Calculated properties

TeO2 [Ima2], substitutional N impurity at the O site (site 2 of 3), 1 in 32; DFT-LDA; net spin moment of the cell: 0.999 μB; largest spin moment on one atom: 0.130 μB
Zn3Al2Se6 [R3], Bi substituting for Se (site 1 of 4), 1 in 24; HSE06 hybrid DFT; net spin moment of the cell: 1 μB; largest spin moment on one atom: 0.236 μB
Al7P2As3Sb2 [R3m], substitutional Si impurity at the P site (site 2 of 2), 1 in 8; DFT (PBEsol) (remark: doubtful: the moment doesn't fit the electron count, so bands are partly filled on this k-mesh); net spin moment of the cell: 0.546 μB; largest spin moment on one atom: 0.043 μB
TlHgInCl6 [P312], neutral Li in an interstitial position, 27-atom cell; DFT (PBEsol) (remark: doubtful: the moment doesn't fit the electron count, so bands are partly filled on this k-mesh); net spin moment of the cell: 0.750 μB; largest spin moment on one atom: 0.083 μB
rock-salt SnTe, substitutional Rh impurity at the Sn site, 1 in 16; HSE06 hybrid DFT (remark: doubtful); net spin moment of the cell: 1 μB
double perovskite LiLa2SbO6, neutral Li-site vacancy, 40-atom cell; GAM; net spin moment of the cell: 1 μB; largest spin moment on one atom: 0.080 μB
La2MoO5 [I4/m], substitutional Nb impurity at the Mo site, 1 in 4; HISS (remark: doubtful: the run may have ended in a false, metastable or unconverged electronic or spin state); net spin moment of the cell: 3 μB; largest spin moment on one atom: 0.409 μB
Sc3In3Ga2N8 [Cm], neutral Ga vacancy (5-fold site), 48-atom cell; DFT-LDA (remark: doubtful: the moment doesn't fit the electron count, so bands are partly filled on this k-mesh); net spin moment of the cell: 2.025 μB; largest spin moment on one atom: 0.257 μB
half-Heusler TiPtGe [F-43m], Na substituting for Pt, 1 in 8; MS0; net spin moment of the cell: 1 μB; largest spin moment on one atom: 0.190 μB
cinnabar-type HgSe [P3_221], substitutional Re impurity at the Hg site, 1 in 12; BLYP; net spin moment of the cell: 1.003 μB; largest spin moment on one atom: 0.793 μB
CrSeI [P2_1/m], substitutional S impurity at the Se site, 1 in 8; r2SCAN+rVV10; net spin moment of the cell: 24 μB; largest spin moment on one atom: 3.095 μB
FeAg3F7 [Cmmm], substitutional Br impurity at the F site (2-fold site), 3.57% Br; HSE12s (remark: not the ground state); net spin moment of the cell: 16 μB; largest spin moment on one atom: 4.344 μB